First-principles data

* SiH(NMe2)3 adsorbed on amorphous InGaZnO4 with 6.9 OH per nm², coverage 0.86 × 10¹⁴ cm⁻², molecular state: rev-vdW-DF2//r2SCAN+rVV10 (remark: not checked against measurements; one small patch, and a learned potential made the glass; the surface is metastable, as it has a lower form; at best metastable, as a reacted form is lower in r2SCAN+rVV10) ΔE_ads (negative means binding) -0.97 eV
* clean (100) surface of silicon with p(2×2) ordering of buckled dimers, F atom (bonded to C, and to Si of the surface) of intact adsorbed CH3F, coverage = 0.85/nm2: r2SCAN ΔSCF on r2SCAN+rVV10 geometries (remark: not checked against measurements; less sure, as electrons probably drifted into a level that the hole pulls down) EB(F 1s) − EB(F 1s, F bonded to C in CH3F gas) -0.35 eV, electronic relaxation part of the fluorine 1s XPS shift, referenced to F attached to C in CH3F vapour -3.40 eV
* gaseous SnCl2I, name: dichloroiodotin: ωB97M-V//ωB97X-D3(BJ) I 5p weight in the excess-electron MO of the relaxed anion 29 %, Sn 5s weight in the excess-electron MO of the relaxed anion 26 %, Cl 3p weight in the excess-electron MO of the relaxed anion 22 %, Sn 5p weight in the excess-electron MO of the relaxed anion 21 %, rms radius of the added electron's orbital at the anion equilibrium geometry 2.4 Å
* alpha-quartz silica (P3221, trigonal), nearest-neighbor V_O–C_Si pair, q = +2: r²SCAN (remark: such values missed their lab check; an unsure alignment) initial-state shift in O 1s core-electron binding energy (ΔCEBE) from its perfect-crystal value, for a single atom 5.2 Å from the defect center 1.47 eV, initial-state shift in Si 2p core-electron binding energy (ΔCEBE) from its perfect-crystal value, for a single atom 5.2 Å from the defect center 2.16 eV, initial-state shift in Si 2p core-electron binding energy (ΔCEBE) from its perfect-crystal value, for a single atom 5.3 Å from the defect center 2.15 eV
* hydroxylated monoclinic HfO2(-111), with 2.3 terminal OH and 2.3 bridging OH per nm², N atom (in C2H7N, which has no bond to the surface; bonded to H and 2 C) of reacted Hf(NMe2)4 (split into C6H18HfN3 (on Hf and O) and C2H7N (with H from the slab, with no bond to the surface)), coverage 0.76 per nm²: r2SCAN ΔSCF on r2SCAN+rVV10 geometries (remark: not checked against measurements; other products may be lower) N 1s core-electron binding energy shift (ΔCEBE) relative to N coordinated by 2 C and one Hf in the free TDMAH molecule 1.16 eV, initial-state N 1s CLS vs N bonded to 2 C and Hf in Hf(NMe2)4(g) 1.28 eV, N 1s BE shift, final-state part (ref. N bonded to 2 C and Hf in TDMAH gas) -0.12 eV
* corundum (alumina), Zn_Al defect, lowest-energy configuration for each charge state: HSE (remark: the supercell may bias an open shell's anisotropy; not checked against measurements) formation energy change ΔE_form of the defect in charge state 0 for a -1.5% hydrostatic change in cell volume 107 meV, formation energy at -2% (001) biaxial strain relative to the unstrained crystal, q = 0 223 meV, formation enthalpy change of the defect in charge state 0 with uniaxial loading along [100] to -1% strain, preferred orientation 20 meV, formation enthalpy change of the defect in charge state 0 with uniaxial loading along [100] to +1% strain, preferred orientation -63 meV
* reaction Ru(cymene)* + O* → Ru(cyclo[C(C(CH3)2)CHCHC(CH3)CHCH])* + OH* on Ru(0001), cymene: p-cymene: rev-vdW-DF2 (remark: this method missed its lab check; the barrier may be too low, as DFT didn't follow the whole path) activation barrier from reactants adsorbed at infinite separation 1.42 eV
* gaseous Pt(PMe3), name: (trimethylphosphine)platinum: ωB97M-V//ωB97X-D3(BJ) cation relaxation energy (E_relaxed − E_neutral geometry) -0.18 eV
* clean Cu(111) surface, reaction C4H10O3P* + H2O → BuPO3H2 + OH* at a full inhibitor layer of butylphosphonic acid (bound by BuPO3H2 → PC4H10O3* + ½ H2; 5.4 per nm²), cell footprint 1.48 nm², gas pressure set to 10 Pa: transition-state theory on r2SCAN+rVV10 (remark: this method missed its lab check on layers' densities and losses; other bonds change too) log kb (base 10, backward reaction, s⁻¹) at 250 °C 8.6, Arrhenius activation energy of the gaseous product's desorption step, 250 °C 1.57 eV, log10 of the frequency factor for desorption of the gaseous product in s⁻¹ at 250 °C 20.9, log10 of the desorption rate constant of the gaseous product in s⁻¹ at 250 °C 5.8, log10 of the reaction probability per surface collision at 250 °C -11.9
* Mo (Im-3m), Al migration by the vacancy mechanism, on Mo's site, paired with a vacancy of Mo: r²SCAN (remark: not checked against measurements) migration barrier in all three dimensions 1.48 eV, highest saddle-point energy for solute jumps, relative to the most stable solute–vacancy pair 0.79 eV, solute–vacancy binding energy (positive = attractive) 0.07 eV
* clean W(110) surface, reaction [C2H3O2]* + HfCpCl3 → Cl* + [C2H3O2]Hf(C5H5)Cl2* (HfCpCl3 = trichloro(cyclopentadienyl)hafnium) at a full inhibitor layer of acetic acid (bound by AcOH → C2H3O2* + ½ H2; 7.4 per nm²), cell footprint 1.48 nm², gas pressure set to 10 Pa: transition-state theory on rev-vdW-DF2//r2SCAN+rVV10 (remark: not checked against measurements; from a constrained structure, not a true saddle; with estimated vibrations) log10 of the surface reaction rate constant relative to the adsorbed state, k in s⁻¹, T = 250 °C -33.4
* CH2F2 adsorbed on bare CoSi2(111), ending in a Si-Co-Si trilayer, coverage 0.91 per nm², intact: r2SCAN+rVV10 shortest adsorbate-surface F(ads)···Si(surf) contact (non-bonded) 3.45 Å, largest change in C-F bond length on adsorption 0.003 Å, largest change in C-H bond length on adsorption 0.001 Å